At the r²SCAN level, Cs₂Ga₂AsPO (No. 8) shows a G_VRH of 21.65 GPa, a Young's modulus (Voigt–Reuss–Hill average) of 53.06 GPa, a Cs₂Ga₂As₂O–Cs₂Ga₂P₂O mixing energy (C2/m endmembers as reference) of 3.226 meV per atom, a Hill-averaged Poisson ratio of 0.225, a polycrystalline P-wave velocity of 3.562 km s⁻¹ and a shear sound speed (polycrystalline) of 2.121 km s⁻¹.

According to PBEsol, the point defect V_Mg× (site 1 of 2) in Mg₂ZrSnO₆ (No. 146) (40-atom cell) has a total spin moment per cell of 2 μB and a largest local magnetic moment (spin contribution) of 0.217 μB.

At the WC level, the (110) surface of MnAl4 (I4/m) (8.8 Å film) (remark: doubtful: it includes the strain energy of another functional's geometry) shows a γ_surf of 1.57 J/m².

According to TASK, monoclinic WO3 (P21/c) has a calculated maximum bandgap in the neighbourhood of the Fermi energy of 2.589 eV and a calculated ε(lowest unoccupied) − ε(highest occupied) of 2.589 eV. Experiment gives it a band gap of 2.8 eV (monoclinic).

According to rMS-RPBEl, the point defect V_Cu× in Ba₂CuBiO₆ (No. 139) (40-atom cell, from the pure elements) (remark: doubtful: it includes the strain energy of another functional's geometry) has a formation energy E_f of 3.96 eV.

According to r²SCAN, the point defect V_Zn× (next to 3 S and 1 Te) in Zn₂STe (No. 160) (28-atom cell) has an average outward displacement of the defect's nearest neighbors of 0.056 Å and a largest atomic shift in the host crystal of 0.241 Å.

According to r²SCAN, a (101) slab of TiZn (No. 123) (13.5 Å film) has a γ_surf of 1.94 J/m².

According to vdW-DF2, the (11-20) surface of Be2Zn3Se5 (R3m) (3.8 Å film) has an electron affinity χ of 3.69 eV.

According to PET-OMAD-S (machine-learned potential), HfZr₃V₄C₆N₂ (No. 6) has a formation energy from the elements of -0.97 eV/atom.

According to PBEsol, RuIr4Co3 (P4/mmm) has a softest optical mode frequency at q = 0 (negative if unstable) of 72.61 cm⁻¹.

According to SevenNet-l3i5 (machine-learned potential), Ge₃SnPb₄ (No. 8) (remark: doubtful: it relaxed to a cell whose proportions differ from the given one's by over 8%) has a formation energy from the elements of 0.18 eV/atom.

According to HSE06, Co₃RhAs₄P₄ (No. 1) has a median of the energy distribution of optical transitions of 3.902 eV and a RhAsP–CoAsP mixing energy (P21/c endmembers as reference) of 16.16 meV per atom.

According to r²SCAN, the point defect Mg_Cu in SrCu₄As₂ (No. 136) (1 in 16) has a length of lattice vector a of 7.662 Å, a c lattice constant of 3.971 Å, an avg. dopant–NN distance (9 neighbors) of 2.750 Å and a lattice volume change on a per-atom basis of 1.983 %.

According to mBEEF, LaIr₂O₆ (No. 162) has a DOS near EF (about ±0.4 eV) of 0.485 states/eV per atom, a spin polarisation of the electronic states near the Fermi level of -26.72 % and a largest local magnetic moment (spin contribution) of 0.863 μB.

At the r²SCAN level, the point defect Cd_Cu in beta-copper gallium oxide (1 in 8) shows a length of lattice vector a of 5.479 Å, a cell parameter along the b axis of 6.635 Å, a c lattice constant of 5.300 Å, an avg. dopant–NN distance (2 neighbors) of 2.210 Å and a lattice volume change on a per-atom basis of 2.205 %.

According to r²SCAN+D3(BJ), an ultrathin sheet of Bi₂Sb₂Se₃Te₃ (No. 10) (1 layer) has a calculated minimum direct energy gap of 0.948 eV.

According to r²SCAN, Ag₂TeI₄ (No. 87) has a formation energy from the elements of -0.34 eV/atom.

At the HSE06 level, the point defect Al_Ga× (site 1 of 2) in InGa₃Al₂P₆ (No. 21) (24-atom cell, from the pure elements) (remark: doubtful: it includes the strain energy of another functional's geometry) shows a formation energy E_f of -0.47 eV.

At the HSE06 level, the point defect Sn_Ge in wurtz-stannite Ag₂CdGeS₄ (1 in 4) shows a length of lattice vector a of 7.896 Å, a cell parameter along the b axis of 7.166 Å, a c lattice constant of 6.692 Å, an avg. dopant–NN distance (4 neighbors) of 2.400 Å and a lattice volume change on a per-atom basis of 1.654 %.

At the LDA level, the point defect V_O× (next to 4 Bi) in BaBi₄O₆Br₂ (No. 139) (26-atom cell) shows a DOS near EF (about ±0.4 eV) of 0.237 states/eV per atom.

At the PBEsol level, Li substituting for Sc in Sc2C (P-3m1) (1 in 18) shows a DOS near EF (about ±0.4 eV) of 0.751 states/eV per atom.

According to HSE12s, a (010) slab of Y₆N₅F (No. 12) (10.3 Å film) has a calculated energy gap of 0.00 eV.

According to HSE06, a (110) slab of BeTlCl₃ (No. 12) (20.4 Å film) has an average distance from each atom to its closest neighbor of 2.238 Å, a film thickness measured between the outermost atomic centers of 19.17 Å and a minimum nearest-neighbour distance of 1.945 Å.

At the HSE06 level, a neutral Sb-on-Sn antisite (next to 11 Ag and 1 Cu) in Ag11CuSn3Sb (Pmm2) (32-atom cell, from the pure elements) (remark: doubtful: it includes the strain energy of another functional's geometry) shows a formation energy E_f of 0.05 eV.

At the HSE06 level, a (010) slab of PbSnSSe (No. 8) (8.5 Å film) shows an average distance from each atom to its closest neighbor of 2.670 Å, a film thickness measured between the outermost atomic centers of 6.752 Å and a minimum nearest-neighbour distance of 2.488 Å.

According to HSE06, Pb substituting for Sn in SnGe2Si2 (P-1) (1 in 6) has a calculated maximum bandgap in the neighbourhood of the Fermi energy of 0.656 eV and a calculated ε(lowest unoccupied) − ε(highest occupied) of 0.656 eV.

According to LDA, a (010) slab of AgInSTe (No. 9) (4.3 Å film) (remark: doubtful: it includes the strain energy of another functional's geometry) has a γ_surf of 0.40 J/m².

At the r²SCAN level, CsBr3 (Pnma) shows a calculated energy gap of 2.48 eV.

At the PBEsol level, the point defect Mo_W in Nb₂WTiSi₄ (No. 25) (1 in 4) shows an energy of substitution of -0.35 eV.

According to BEEF-vdW, a (100) slab of CaMgIn (No. 129) (8.9 Å film) has a γ_surf of 0.74 J/m².

At the r²SCAN level, the (100) surface of YBiSe (P4/nmm) (4.2 Å film) shows a VBM depth below vacuum of 4.90 eV.

According to HSE06, the (001) surface of Y3PSb2 (I4/mmm) (8.9 Å film) has a DOS near EF (about ±0.2 eV) of 0.073 states/eV per atom.